Calculated properties

monoclinic Ge4MoV [P2_1/m] (-3% uniaxial strain along [100], other dimensions held) was studied in GGA-PBE, where its density of states within about 0.4 eV of the Fermi level equals 0.449 states/eV per atom, its energy relative to the unstrained cell equals 11.55 meV/atom and its uniaxial stress, positive in tension equals -7.969 GPa.
Within revPBE, orthorhombic Pd2PtRuSi8 [Pmm2] is found to have a density of states within about 0.4 eV of the Fermi level of 0.233 states/eV per atom.
Within PBEsol+U, orthorhombic AuInO [Cmme] is found to have a density of states within about 0.4 eV of the Fermi level of 0.137 states/eV per atom.
Within rSCAN, orthorhombic Ge3NiRu5Si3 [Imm2] is found to have a density of states within about 0.4 eV of the Fermi level of 0.404 states/eV per atom.
trigonal Pt3Se10Ti2 [P-3m1] (+2.4% biaxial strain in the (0001) plane, other dimensions held) was studied in optB88-vdW (remark: doubtful), where its density of states within about 0.4 eV of the Fermi level equals 0.312 states/eV per atom.
Within GGA-PBEsol, monoclinic Co3Nb2Ta [Cm] is found to have a density of states within about 0.4 eV of the Fermi level of 1.028 states/eV per atom.
orthorhombic NaSSbTe [Pmm2] (at 4 GPa) was studied in RPBE (remark: doubtful), where its density of states within about 0.4 eV of the Fermi level equals 0.211 states/eV per atom.
Within GGA-PBE, Ta12Pt2AgAl [P2/m] (on the lattice of Mo12Pt2AgAl) is found to have a density of states within about 0.4 eV of the Fermi level of 0.847 states/eV per atom.
Within rVV10, monoclinic SSe4Sn4Te3 [Pm] is found to have a density of states within about 0.4 eV of the Fermi level of 0.406 states/eV per atom.
Within rSCAN, orthorhombic MoSe8TaW2 [Pmm2] is found to have a density of states within about 0.4 eV of the Fermi level of 0.239 states/eV per atom.
Within GGA-PBEsol, trigonal Au2CuSn3 [P-3m1] (+1.5% uniaxial strain along [0001]) is found to have a density of states within about 0.4 eV of the Fermi level of 0.347 states/eV per atom, an energy relative to the unstrained cell of 1.982 meV/atom and a uniaxial stress, positive in tension of 1.980 GPa.
orthorhombic MoPt2Si3 [Pmc2_1] was studied in rev-vdW-DF2, where its density of states within about 0.4 eV of the Fermi level equals 0.221 states/eV per atom.
Within r²SCAN, monoclinic Co3Cu2Ta [Cm] is found to have a density of states within about 0.4 eV of the Fermi level of 0.779 states/eV per atom, a spin polarisation near the Fermi level of -29.15 % and a largest spin moment on one atom of 1.627 μB.
CoNi3Si8 [P4/mmm] (+1.12% shear strain between [110] and [001]) was studied in LDA, where its density of states within about 0.4 eV of the Fermi level equals 0.192 states/eV per atom, its energy relative to the unstrained cell equals 0.557 meV/atom and its shear stress equals 1.284 GPa.
Within vdW-DF-C09, monoclinic AsIW [Pm] (-4.5% biaxial strain in the (001) plane, other dimensions held) is found to have a density of states within about 0.4 eV of the Fermi level of 0.473 states/eV per atom, an energy relative to the unstrained cell of 63.12 meV/atom and a mean in-plane stress, positive in tension of -11.14 GPa.
orthorhombic ferrous selenide [Cmme] (+1.5% uniaxial strain along [010]) was studied in rev-vdW-DF2, where its density of states within about 0.4 eV of the Fermi level equals 0.648 states/eV per atom, its largest spin moment on one atom equals 1.403 μB, its energy relative to the unstrained cell equals 1.581 meV/atom and its uniaxial stress, positive in tension equals 1.833 GPa.